DFT results

r²SCAN predicts that molybdenum gallium arsenide (MoGaAs) (I4mm) ((110) plane strained biaxially by +0.8%) has a calculated band gap of 0.0 eV.
LDA (VWN) gives a nanosheet of molybdenum zirconium tantalum telluride (MoZrTaTe6) a net moment of 0.0 μB/atom.
HSE06@PBE gives a nanosheet of lead sulfide (PbS) (with the lattice vectors of SnS) an ionization energy of 4.6 eV.
GGA-PBEsol gives ordered PtNiGe0.25Si1.75 (Pm) ((001) plane strained biaxially by -3.6%) a density of states within about 0.4 eV of the Fermi level of 0.305 states/eV per atom, an energy relative to the unstrained cell of 39.67 meV/atom and a mean in-plane stress, positive in tension of -13.32 GPa.